Relaxed structures from a DFT study of the etch step (*Si)SiCl3 + Br(g) → *Si• + SiBrCl3(g) (Br• breaking the last Si-Si back bond; once the site has reacted with 2 Cl2) on Si(100)-(2×1), with one Cl on each dimer atom

They can include metastable forms and reference structures, such as a clean host or a free molecule. Learned potentials proposed many of the starting structures, and made any amorphous part.

A slab (1 Br, 12 Cl, 16 H and 56 Si atoms, net moment 1 μB), relaxed in r2SCAN+rVV10 with the first 32 atoms held:
85
Lattice="10.8715 0 0 0 10.8715 0 0 0 27.5" pbc="T T F"
H 0.805 0.805 6.004
H 6.24 0.804 6
H 1.913 1.913 6.004
H 7.35 1.914 6
H 3.523 3.523 6.004
H 8.958 3.522 6
H 4.63 4.63 6.004
H 10.068 4.632 6
H 0.804 6.24 6
H 6.241 6.241 6.004
H 1.914 7.35 6
H 7.348 7.348 6.004
H 3.522 8.958 6
H 8.959 8.959 6.004
H 4.632 10.068 6
H 10.066 10.066 6.004
Si 0 0 6.927
Si 5.436 0 6.927
Si 2.718 2.718 6.927
Si 8.154 2.718 6.927
Si 0 5.436 6.927
Si 5.436 5.436 6.927
Si 2.718 8.154 6.927
Si 8.154 8.154 6.927
Si 4.077 1.359 8.286
Si 9.513 1.359 8.286
Si 1.359 4.077 8.286
Si 6.795 4.077 8.286
Si 4.077 6.795 8.286
Si 9.513 6.795 8.286
Si 1.359 9.513 8.286
Si 6.795 9.513 8.286
Si 8.144 0.021 9.633
Si 10.858 2.722 9.624
Si 2.714 5.462 9.647
Si 8.094 5.451 9.63
Si 0.063 8.12 9.643
Si 5.41 8.151 9.644
Si 5.453 2.719 9.654
Si 2.746 10.846 9.671
Si 9.41 4.036 10.934
Si 9.568 9.53 10.886
Si 1.399 1.41 10.959
Si 4.122 4.146 10.968
Si 6.733 6.8 11.015
Si 6.779 1.343 11.05
Si 1.417 6.796 11.102
Si 4.062 9.428 11.087
Si 10.753 5.401 12.219
Si 8.186 8.199 12.191
Si 0.065 10.865 12.239
Si 2.786 2.803 12.293
Si 8.137 2.702 12.432
Si 5.443 10.797 12.398
Si 5.376 5.464 12.47
Si 2.795 8.093 12.64
Si 1.162 3.99 13.539
Si 4.022 1.311 13.634
Si 9.48 6.837 13.574
Si 9.58 1.278 13.652
Si 6.972 9.529 13.685
Si 6.772 4.111 13.773
Si 1.336 9.572 13.767
Si 4.253 6.809 14.155
Si 2.19 0.562 14.94
Si 0.451 2.21 14.861
Cl 1.366 5.594 14.887
Si 7.819 5.89 14.912
Si 10.389 8.588 14.856
Si 8.795 10.372 14.921
Si 5.308 2.698 14.966
Si 6.278 7.742 14.978
Cl 3.657 3.574 15.871
Cl 6.3 1.732 16.454
Si 3.668 6.38 16.53
Cl 8.579 5.343 16.736
Cl 0.069 2.857 16.763
Cl 10.773 8.065 16.801
Cl 3.323 8.389 16.788
Cl 8.884 0.029 16.911
Cl 2.623 0.463 16.944
Cl 6.588 8.615 16.85
Cl 5.403 5.765 17.451
Cl 2.277 5.606 17.839
Br 5.442 9.917 19.283

A slab (1 Br, 12 Cl, 16 H and 56 Si atoms, net moment 1 μB), relaxed in r2SCAN+rVV10 with the first 32 atoms held:
85
Lattice="10.8715 0 0 0 10.8715 0 0 0 27.5" pbc="T T F"
H 0.805 0.805 6.004
H 6.24 0.804 6
H 1.913 1.913 6.004
H 7.35 1.914 6
H 3.523 3.523 6.004
H 8.958 3.522 6
H 4.63 4.63 6.004
H 10.068 4.632 6
H 0.804 6.24 6
H 6.241 6.241 6.004
H 1.914 7.35 6
H 7.348 7.348 6.004
H 3.522 8.958 6
H 8.959 8.959 6.004
H 4.632 10.068 6
H 10.066 10.066 6.004
Si 0 0 6.927
Si 5.436 0 6.927
Si 2.718 2.718 6.927
Si 8.154 2.718 6.927
Si 0 5.436 6.927
Si 5.436 5.436 6.927
Si 2.718 8.154 6.927
Si 8.154 8.154 6.927
Si 4.077 1.359 8.286
Si 9.513 1.359 8.286
Si 1.359 4.077 8.286
Si 6.795 4.077 8.286
Si 4.077 6.795 8.286
Si 9.513 6.795 8.286
Si 1.359 9.513 8.286
Si 6.795 9.513 8.286
Si 8.145 0.021 9.633
Si 10.858 2.722 9.624
Si 2.714 5.462 9.648
Si 8.094 5.451 9.63
Si 0.063 8.12 9.643
Si 5.41 8.151 9.644
Si 5.453 2.719 9.654
Si 2.745 10.846 9.67
Si 9.41 4.036 10.934
Si 9.569 9.53 10.886
Si 1.399 1.41 10.96
Si 4.122 4.146 10.968
Si 6.733 6.799 11.015
Si 6.779 1.343 11.051
Si 1.417 6.796 11.102
Si 4.062 9.428 11.086
Si 10.753 5.401 12.22
Si 8.186 8.198 12.189
Si 0.066 10.864 12.24
Si 2.787 2.803 12.293
Si 8.137 2.702 12.433
Si 5.443 10.798 12.397
Si 5.377 5.463 12.47
Si 2.795 8.094 12.639
Si 1.162 3.99 13.539
Si 4.022 1.312 13.635
Si 9.479 6.836 13.575
Si 9.58 1.278 13.651
Si 6.973 9.529 13.682
Si 6.773 4.111 13.776
Si 1.337 9.572 13.768
Si 4.252 6.809 14.151
Si 2.19 0.562 14.941
Si 0.451 2.21 14.861
Cl 1.367 5.593 14.888
Si 7.817 5.892 14.915
Si 10.388 8.588 14.855
Si 8.795 10.372 14.919
Si 5.309 2.696 14.968
Si 6.275 7.744 14.976
Cl 3.662 3.575 15.876
Cl 6.298 1.722 16.453
Si 3.664 6.384 16.527
Cl 8.575 5.346 16.74
Cl 0.066 2.859 16.763
Cl 10.766 8.063 16.802
Cl 3.305 8.391 16.773
Cl 6.567 8.64 16.84
Cl 8.887 0.028 16.909
Cl 2.621 0.466 16.946
Cl 5.402 5.783 17.451
Cl 2.278 5.607 17.841
Br 5.401 9.867 19.302

A slab (1 Br, 12 Cl, 16 H and 56 Si atoms, net moment 1 μB), relaxed in r2SCAN+rVV10 with the first 32 atoms held:
85
Lattice="10.8715 0 0 0 10.8715 0 0 0 27.5" pbc="T T F"
H 0.805 0.805 6.004
H 6.24 0.804 6
H 1.913 1.913 6.004
H 7.35 1.914 6
H 3.523 3.523 6.004
H 8.958 3.522 6
H 4.63 4.63 6.004
H 10.068 4.632 6
H 0.804 6.24 6
H 6.241 6.241 6.004
H 1.914 7.35 6
H 7.348 7.348 6.004
H 3.522 8.958 6
H 8.959 8.959 6.004
H 4.632 10.068 6
H 10.066 10.066 6.004
Si 0 0 6.927
Si 5.436 0 6.927
Si 2.718 2.718 6.927
Si 8.154 2.718 6.927
Si 0 5.436 6.927
Si 5.436 5.436 6.927
Si 2.718 8.154 6.927
Si 8.154 8.154 6.927
Si 4.077 1.359 8.286
Si 9.513 1.359 8.286
Si 1.359 4.077 8.286
Si 6.795 4.077 8.286
Si 4.077 6.795 8.286
Si 9.513 6.795 8.286
Si 1.359 9.513 8.286
Si 6.795 9.513 8.286
Si 8.144 0.021 9.633
Si 10.858 2.722 9.624
Si 2.714 5.461 9.648
Si 8.094 5.451 9.63
Si 0.063 8.12 9.643
Si 5.41 8.151 9.644
Si 5.453 2.719 9.654
Si 2.746 10.846 9.671
Si 9.409 4.036 10.934
Si 9.569 9.53 10.885
Si 1.4 1.41 10.959
Si 4.122 4.146 10.969
Si 6.733 6.799 11.015
Si 6.778 1.343 11.051
Si 1.417 6.796 11.102
Si 4.062 9.428 11.087
Si 10.753 5.401 12.219
Si 8.186 8.198 12.189
Si 0.065 10.864 12.238
Si 2.787 2.803 12.293
Si 8.136 2.702 12.433
Si 5.443 10.797 12.398
Si 5.376 5.463 12.472
Si 2.796 8.093 12.639
Si 1.162 3.99 13.538
Si 4.022 1.311 13.635
Si 9.478 6.836 13.574
Si 9.579 1.277 13.65
Si 6.973 9.528 13.683
Si 6.772 4.11 13.776
Si 1.336 9.571 13.766
Si 4.255 6.811 14.154
Si 2.188 0.562 14.939
Si 0.449 2.211 14.859
Cl 1.368 5.594 14.885
Si 7.818 5.891 14.915
Si 10.388 8.587 14.854
Si 8.795 10.371 14.92
Si 5.309 2.694 14.97
Si 6.279 7.745 14.983
Cl 3.659 3.573 15.875
Cl 6.301 1.725 16.454
Si 3.667 6.382 16.53
Cl 8.58 5.344 16.738
Cl 0.067 2.859 16.762
Cl 10.773 8.063 16.8
Cl 3.319 8.39 16.795
Cl 8.891 0.027 16.909
Cl 2.615 0.464 16.944
Cl 6.571 8.633 16.85
Cl 5.404 5.771 17.451
Cl 2.277 5.602 17.838
Br 5.454 10.066 19.242

A molecule (1 Br, 3 Cl and 1 Si atoms), relaxed in r2SCAN+rVV10:
5
pbc="F F F"
Si 0.008 -0.01 -0.025
Cl -0.938 1 -1.502
Cl 2.008 0.225 -0.231
Cl -0.451 -1.976 -0.161
Br -0.628 0.762 1.919
